Simulation summary

With LAK ΔSCF on r²SCAN geometries, we obtain for an In atom (with a share of the trapped electrons; neighbours O at 2.05, 2.12 and 2.13 Å; nearest metal In at 2.84 Å; 2.87 Å from the defect) at interstitial H (charge -1; as a hydroxyl; nearest metals In at 2.6 Å, In at 2.7 Å, In at 2.8 Å, In at 2.9 Å and In at 3.1 Å) in amorphous In-Ga oxide (In:Ga = 3:1) (remark: not checked against measurements; a learned potential made the glass; it may ionize in a larger cell; metals trap two of the electrons, and in HSE06 such forms are almost never as stable as charge +1; without the cell's charged background, about 0.2 eV higher per unit of positive charge) a core-level In 3d binding-energy shift (relative to its element's mean in the defect-free film) of -0.62 eV.

With LAK ΔSCF on r²SCAN geometries, we obtain for an In atom (with a share of the trapped electrons; neighbours O at 2.07, 2.17, 2.25 and 2.40 Å; nearest metal In at 2.92 Å; 3.01 Å from the defect) at interstitial H (charge -1; as a hydroxyl; nearest metals In at 2.5 Å, In at 2.7 Å, Zn at 2.7 Å, In at 2.7 Å and In at 2.9 Å) in reduced-density amorphous InGaZnO$_4$ (ρ = 5.53 g cm⁻³) (remark: not checked against measurements; a learned potential made the glass; metals trap two of the electrons, and in HSE06 such forms are almost never as stable as charge +1; includes a lasting rearrangement of the glass; without the cell's charged background, about 0.2 eV higher per unit of positive charge) a core-level In 3d binding-energy shift (relative to its element's mean in the defect-free film) of -0.17 eV.